Calculated properties

| compound | space group | system | theory | work function [eV] |
|---|---|---|---|---|
| Mg3Zn2 | Immm | (100) surface, 6.6 Å film | MS0 | 3.92 |
| La2Sb | P4/nmm | (101) surface, 8.2 Å film | DFT-HSE06 | 2.28 |
| Mg₃Ca | P6₃/mmc, No. 194 | (101̄1) slab, 11.8 Å film | DFT-HSE06 | 3.46 |
| GaCuLa | P6̄2m, No. 189 | (101̄0) slab, 6.1 Å film | r²SCAN+SOC | 2.55 |
| 1T-chromium ditelluride | - | 2D sheet, 2 layers | rev-vdW-DF2 | 5.26 |
| Zn₅Pd₄Zr | P4/mmm, No. 123 | (110) slab, 8.7 Å film | BEEF-vdW | 4.61 |
| InAg | P6/mmm, No. 191 | (101̄0) slab, 13.1 Å film | DFT-r2SCAN | 4.10 |
| SnInCu₂ | Pmmn, No. 59 | (100) slab, 4.1 Å film | HISS+SOC | 4.48 |
| Al₂Rh₃W | P4/mmm, No. 123 | (101) slab, 11.0 Å film | DFT-HSE06 | 3.96 |
| Hf₂AsP | R3m, No. 160 | (112̄0) slab, 5.5 Å film | DFT-r2SCAN | 4.20 |
| W4Mo4Cr | Fmmm | (010) surface, 14.0 Å film | SG4 | 4.23 |
| CuAg₄ | P4/mmm, No. 123 | (110) slab, 8.1 Å film | DFT-r2SCAN | 4.27 |
| In₂IrSr | - | thin film exposing the (001) face, about 8 Å thick, with Cd for the outermost In | rMS-RPBEl | 3.46 |
| ScHfCu | I4mm | (110) surface, 11.1 Å film | DFT-PBEsol | 3.51 |
| Bi₃SbTe₂ | C2/c, No. 15 | (010) slab, 7.0 Å film | DFT-HSE06 | 4.32 |
| La₂C₂O | - | thin film exposing the (010) face, about 9 Å thick (on the ordered crystal's own axes), with Si for the outermost C | BLYP | 2.69 |
| W₃HfC₄ | C2/m, No. 12 | (010) slab, 4.7 Å film | DFT-PBEsol | 4.50 |
| TiHf₂Se₆ | - | substitutional vanadium on the Ti site in a sheet, 1 in 4 | HSE12s | 6.32 |
| HfBaAs₂ | R3̄m, No. 166 | (112̄0) slab, 6.0 Å film | DFT-r2SCAN | 3.37 |
| AuPtRhTi | I4̄m2, No. 119 | (100) slab, 11.9 Å film | DFT-HSE06 | 4.52 |
| CoPdNi4 | P3m1 | (11-20) surface, 3.8 Å film | AM05 | 4.14 |
| Ga₄PdSc₅ | P4/mmm, No. 123 | (110) slab, 9.4 Å film | r²SCAN+SOC | 3.83 |
| BiSnCu₂ | P3̄m1, No. 164 | (101̄0) slab, 7.3 Å film | DFT-PBEsol | 4.28 |
| NiSi₂P₃ | Imm2, No. 44 | (100) slab, 7.0 Å film | DFT-PBEsol | 5.34 |